- zincite (ZnO), nitrogen interstitial, charge 0, Cs symmetry, local vibrational mode: the highest of 3, mainly a stretch of O-N: HSE06 at r2SCAN's lattice (remark: its lab check passed, but had no case like this) harm. freq. 1196 cm⁻¹
- cubic ZnSe, hydrogen interstitial, charge +1, C3v symmetry, local vibrational mode: the highest of 2, mainly a stretch of Se-H: HSE06 at r2SCAN's lattice harmonic wavenumber for a supercell of 64 lattice sites with single-k-point sampling 2413 cm⁻¹
- 4H-SiC (space group P6_3mc, no. 186), carbon self-interstitial paired with a boron atom occupying a carbon lattice site, 4H polytype, charge -1, Cs symmetry, local vibrational mode: the highest of 3 found about its light atoms, shared by the defect's C and B: r²SCAN harm. freq. 1359 cm⁻¹, harmonic vibrational frequency with the defect's ¹¹B replaced by ¹⁰B 1397 cm⁻¹, harmonic LVM frequency (defect carbon as ¹³C instead of ¹²C) 1337 cm⁻¹
- H-terminated Si0.5Ge0.5(100)-(2×1) (one H per dimer atom), band of the bend of GeH bonded to two Ge and Si (2 modes per cell) at the reacting site after the step Si-H* + Hf(NMe2)4 → Si-Hf(NMe2)3* + HNMe2, 1.2 nm² per periodic cell: GGA-PBEsol (remark: one random arrangement of the alloy; the product may have lower forms) intensity-weighted ⟨ν̃_harm⟩ 550 cm⁻¹
- β-Si3N4, antisite silicon on the nitrogen sublattice paired with a magnesium atom occupying a silicon lattice site, charge +3, C1 but nearly Cs symmetry, local vibrational mode: the 2nd highest of 2, mostly of atoms other than the defect's Si, in a phonon gap: RPBE at r2SCAN's lattice (remark: its lab check passed, but had no case like this; may depend on the cell's size and k-points; may lie within the host's longitudinal optical band) harm. freq. 761 cm⁻¹
- otherwise H-covered Si(111), band of the symmetric Ge-H stretch of GeH3 bonded to Si (one mode per cell) at the reacting site after the step GeH4(g) → GeH3* + H* (at two neighbouring top atoms (bare Si and bare Si)), 1.2 nm² cell: GGA-PBEsol (remark: the product may have lower forms) harm. freq. 2064 cm⁻¹
- (101)-oriented alpha-cristobalite SiO2 with 4.9 Q3 Si-OH surface sites per nm², band of the bend of HfH bonded to five C, N and O (mixed with the torsion of OH bonded to Si; one mode per cell) at the reacting site after the step O-Hf(C5H5)(NMe2)2* → O-HfH(C5H5)(NMe2)* + MeN=CH2 (earlier: HfCp(NMe2)3 binds at O-H and loses NMe2 as HNMe2), 1.6 nm² per periodic cell: rev-vdW-DF2 (remark: such values missed their lab check in r2SCAN+rVV10; the product may have lower forms) harm. freq. 743 cm⁻¹
- Al2O3 (amorphous, surface OH: 7.2 nm⁻²), band of the bend of OH bonded to Al (one mode per cell) at the reacting site before the step O-H* + SiMe3(NMe2) → O-SiMe3* + HNMe2, 1.1 nm² per periodic cell: GGA-PBEsol (remark: such values missed their lab check in r2SCAN+rVV10; one small patch, and a learned potential made the glass) harm. freq. 668 cm⁻¹